Crystal, Case, Functional, Remark, Result
"Ge(100)-(2×1):H, one H per surface dimer atom", "reaction Ge-H* + ZrCl4 → Ge-ZrCl3* + HCl (ligand exchange on a hydrogen-ended surface), surface supercell of 1.28 nm²", r2SCAN+rVV10, -, zero-point energy correction to the activation energy from the adsorbed state -0.06 eV; zero-point energy correction to the transition-state energy relative to the separated reactants -0.05 eV; zero-point energy correction to the adsorption energy before reaction 0.01 eV; ΔZPE of reaction (separated reactants → separated products) -0.04 eV
(101) face of α-cristobalite (SiO2) bearing 4.9 single silanols (≡Si–OH) per square nanometre, "reaction OH* + NH3 → NH2* + H2O (surface group's replacement), simulation cell of area 1.63 nm²", r2SCAN+rVV10, -, zero-point energy correction to the activation barrier from the adsorbed state -0.01 eV; zero-point energy correction to the transition-state energy relative to the separated reactants 0.08 eV; zero-point energy correction to the adsorption energy before reaction 0.09 eV; ΔZPE (separated reactants → separated products) -0.02 eV
Ta(110) with 0.8 F per nm² on its terrace, "etch step *TaF4 + *F → TaF5(g) (the Ta is an adatom, and takes F from the terrace), 1.23 nm² cell", r2SCAN+rVV10, other bonds change too, ΔZPE of the barrier -0.03 eV; ZPVE correction to the reaction energy to the isolated products -0.02 eV
β-phase Si3N4 (0001) surface functionalized with NH2 at 6.0 groups/nm² and NH at 6.0 groups/nm², "etch step (*N)2(*NH)Si(CF3) + HF(g) → (*N)2(*NH)SiF + CHF3(g) (HF replacing CF3), in-plane cell area of 1.50 nm²", r2SCAN+rVV10, -, ZPE correction to the activation energy from the adsorbed state -0.09 eV; ZPE correction to the transition-state energy relative to the separated reactants -0.05 eV; ZPE correction to the reactant adsorption energy 0.04 eV; ΔZPE of reaction (isolated reactants to isolated products) 0.13 eV
"bare WC(0001), ending in W", "etch step CHF3(g) → CHF2 (on 3 W) + F (on 3 W) (CHF3 breaking its C-F bond), 0.88 nm² cell", r2SCAN+rVV10, -, "zero-point correction to the activation barrier from the adsorbed state -0.10 eV; zero-point energy correction to the transition-state energy, relative to the separated reactants -0.08 eV; zero-point correction to the adsorption energy before reaction 0.01 eV; zero-point energy correction to the reaction energy, from separated reactants to product -0.11 eV"
Si0.5Ge0.5(100)-(2×1):H (one H per dimer atom), "etch step (*Si)GeF3 + HF(g) → *SiH + GeF4(g) (HF breaking the last Ge-Si back bond; once the site has reacted with 2 HF), Ge center with bond distances of 1.73, 1.75 and 1.75 Å to F and 2.39 Å to Si before reaction, 2.39 Å bond cleaved, 1.22 nm² simulation cell", r2SCAN+rVV10, one random arrangement of the alloy, ZPE correction to the activation energy from the adsorbed state -0.16 eV; ZPE correction to the transition-state energy relative to the separated reactants -0.09 eV; ZPE correction to the reactant adsorption energy 0.07 eV
otherwise bare GaP(110) surface, "reaction CH3* + H* → CH4(g) (recombinative desorption) at two top atoms that face each other across a trough (Ga-CH3 and P-H), simulation cell of area 1.25 nm²", r2SCAN+rVV10, -, zero-point energy correction to the activation energy -0.07 eV; zero-point vibrational energy correction to the reaction energy with the products separated 0.03 eV
"hydroxylated rutile SnO2(110), with 4.7 terminal OH and 4.7 bridging OH per nm²", "reaction O-InCl2* + H2O → O-InCl(OH)* + HCl (co-reactant's ligand exchange; following O-H* + InCl3 → O-InCl2* + HCl; the grafted In is bonded to one O and one OH of the surface), 1.29 nm² cell", r2SCAN+rVV10, sensitive to the slab's thickness, zero-point energy correction to the activation energy from the adsorbed state -0.12 eV; zero-point energy correction to the transition-state energy relative to the separated reactants -0.05 eV; zero-point energy correction to the adsorption energy before reaction 0.07 eV